Simulation summary

Ag6YO8Cl in No. 225 by r²SCAN -> unscreened intraband plasma energy 2.25 eV, ħω of the lowest plasmon 3.73 eV, photon-energy span of the clear window above the plasmon 0.00 eV, solar absorptance of an opaque sample 70 %, luminous transmittance of a 10 nm thick film 56 %, average interband dielectric loss factor ε″ over the 800–2500 nm band 4.1